Calculated properties

Q: What does EAM (force field) give for TaMo4 [No. 166] (remark: without LO-TO splitting)?
A: The highest phonon wavenumber at q = 0 (without LO–TO splitting) is 254 cm-1.

Task: estimate the DFT-HSE06 result for LuSc2S4 [No. 12].
Answer: computed band-gap energy 0.0 eV

Task: estimate the DFT-PBEsol result for Ag4Al [No. 87].
Answer: theoretical density 9.344 g/cm³, average nearest-neighbor distance 2.671 Å, a 7.255 Å, unit cell dimension c 3.096 Å and average distance d_avg from Ag to the 12 nearest atoms 2.894 Å

Q: What does DFT-PBEsol give for Zn2RhCu [No. 99] (remark: without LO-TO splitting)?
A: The highest phonon wavenumber at q = 0 (without LO–TO splitting) is 226 cm-1.

Task: estimate the DFT-r2SCAN result for ZrMgSi [P-6m2] (on the lattice of ZrZnSi).
Answer: basal-plane resistivity scaling figure of merit (ρ_0λ) 50.78 10⁻¹⁶ Ω m² and ρ_0 × λ (∥ c) 48.46 10⁻¹⁶ Ω m²

Q: What does DFT-PBEsol give for AlGa4NPAs3 [No. 8]?
A: The maximum zone-centre vibrational frequency of the computational cell is 564.8 cm-1 and the ΔE_mix vs. Cm Ga5NPAs3 and Cm Al5NPAs3 is 29.05 meV/atom.

Q: What does DFT-r2SCAN give for CaPtAs [P-6m2] (on the lattice of LaPtAs)?
A: The basal-plane resistivity scaling figure of merit (ρ_0λ) is 12.73 10⁻¹⁶ Ω m² and the ρ_0 × λ (∥ c) is 20.98 10⁻¹⁶ Ω m².

Task: estimate the DFT-PBEsol result for NaLiClI [No. 9].
Answer: formation energy per atom -1.6 eV atom⁻¹

Q: What does HISS give for TiVAl2 [No. 139]?
A: The computed band-gap energy is 0.0 eV.

Q: What does DFT-r2SCAN give for Ca6SnS8 [No. 225]?
A: The total (electronic + ionic) dielectric constant is 10.

Task: estimate the DFT (LDA) result for Nowotny–Juza LiMgAs (remark: doubtful: it includes the strain energy of another functional's geometry).
Answer: formation energy per atom -0.8 eV atom⁻¹

Q: What does MACE-MPA-0 (machine-learned potential) give for Hf2ZrWN4 [P3m1]?
A: The formation energy per atom is -1.4 eV atom⁻¹.

Q: What does PET-OMAD-S (machine-learned potential) give for BaSr3Zn4In4 [Pm]?
A: The B_0 is 37 GPa.

Q: What does GLLB-SC give for Cd3Zn3S5Se [No. 156]?
A: The computed band-gap energy is 2.3 eV.

Q: What does r2SCAN+D3(BJ)-ATM give for Zn4S2SeTe [P-4m2]?
A: The computed band-gap energy is 1.6 eV.

Q: What does r2SCAN+rVV10 give for Sr2Li3Al4Si [P-4m2]?
A: The computed band-gap energy is 0.0 eV.

Task: estimate the PET-MAD-S 1.6 (machine-learned potential) result for aluminium niobate (AlNbO4) [No. 109].
Answer: VRH shear modulus G 113.6 GPa, modulus of elasticity (Hill average) 291.1 GPa, second-order elastic constant C11 425.3 GPa, second-order elastic constant C12 59.32 GPa, second-order elastic constant C13 150.7 GPa and second-order elastic constant C33 436.9 GPa

Task: estimate the DFT-r2SCAN result for Hf2ZrIr6Pt3 [No. 12] (+0.75% biaxial strain parallel to (001)) (remark: without LO-TO splitting).
Answer: highest phonon wavenumber at q = 0 (without LO–TO splitting) 213 cm-1

Task: estimate the MACE-MPA-0 (machine-learned potential) result for NaZr2BiTe2 [No. 166].
Answer: B_0 40 GPa

Task: estimate the DFT-r2SCAN result for SrSn2Bi [No. 123] (remark: doubtful).
Answer: mean magnitude of the group velocity on the Fermi surface 6.716 10⁵ m/s

Q: What does rVV10 give for GeSb2S4 [R-3m] (-3% biaxial strain in the (0001) plane, other dimensions held)?
A: The strain energy E_s is 18.59 meV/atom and the average of the two in-plane principal stresses (tension taken as positive) is -4.404 GPa.

Q: What does DFT-PBEsol give for InAl4P2Sb3 [No. 8] (remark: doubtful)?
A: The average electron effective mass is 0.33 m_e.

Task: estimate the DFT-PBEsol result for SrMg2SnSi [No. 107].
Answer: lowest optical-branch frequency at the BZ center (negative for an imaginary mode) 72.70 cm-1, 300 K lattice-scattering resistivity in the basal plane 47.72 μΩ cm, e-ph resistivity at 300 K (I ∥ c) 44.32 μΩ cm, λ 0.398 and electronic mean free path ℓ at 300 K 6.801 nm

Task: estimate the DFT-HSE06 result for HgGa4P4Te [R3m].
Answer: computed band-gap energy 0.4 eV